Calculated properties

With r2SCAN molecular dynamics, we obtain for a recoiling Sb atom in aluminum antimonide (F4̄3m, No. 216) (single 14.3 eV recoil along [0.32 -0.48 1] in a 144-atom cell at 0 K, 4-fold Al coordination, launched 26° from the vector to a bonded neighbour, initial line of flight passing 1.2 Å from the Al atom 2.4 Å ahead) an instantaneous KE of the primary recoil (t = 863.39 fs) of 0.42 eV and an instantaneous KE of the primary recoil (t = 1291.92 fs) of 0.12 eV.
With r2SCAN molecular dynamics, we obtain for a recoiling As atom in aluminum arsenide (F4̄3m, No. 216) (single 17.2 eV recoil along [0.17 -1 0.01] in a 144-atom cell at 0 K, 4-fold Al coordination, launched 48° from the vector to a bonded neighbour, initial line of flight passing 1.6 Å from the Al atom 4.4 Å ahead) an instantaneous KE of the primary recoil (t = 6.41 fs) of 16.25 eV, an instantaneous KE of the primary recoil (t = 8.15 fs) of 15.71 eV, an instantaneous KE of the primary recoil (t = 11.72 fs) of 14.43 eV, an instantaneous KE of the primary recoil (t = 19.39 fs) of 11.78 eV, an instantaneous KE of the primary recoil (t = 27.86 fs) of 9.73 eV and an instantaneous KE of the primary recoil (t = 39.62 fs) of 7.94 eV.